FeRuO4 (space group P21/c), (11-1) surface, ending in 0.75 O (out of O) over FeRuO2 / r2SCAN / work function 5.94 eV
(Sb<sub>0.9375</sub>Y<sub>0.0625</sub>)<sub>2</sub>S<sub>3</sub> (space group Pnma), random-alloy phase / HSE06 / calculated band gap with spin-orbit coupling 1.83 eV
Ba<sub>3</sub>Al<sub>2</sub>SnSi (space group Imm2), (101) face, terminated by Al over Al and Ba and, on the other side, terminated by Ba over Sn / r2SCAN / mean surface energy 0.78 J/m² / mean tensile surface stress averaged over directions 0.9 N/m
Ba<sub>2</sub>LaSbO<sub>6</sub> (space group R-3), fluorine-for-oxygen substitution (FO) / HSE06 / transition level above valence band (+1/-1) 4.06 eV / transition level below conduction band (+1/-1) 1.79 eV